Crystal & Space group & System & Theory & Remark & Result \\
\hline
Hf4S2Se5Te & P3m1 & neutral Se antisite on the S site (Se_S) (site 2 of 2), relative to the pure elements, supercell of 48 atoms & r²SCAN+D3(BJ) & - & formation energy 0.48 eV \\
cesium lutetium silver fluoride Cs2LuAgF6 & Fm-3m & (110) facet, d_slab = 12.9 Å & WC & doubtful: it includes the strain energy of another functional's geometry & surface energy 0.31 J/m² \\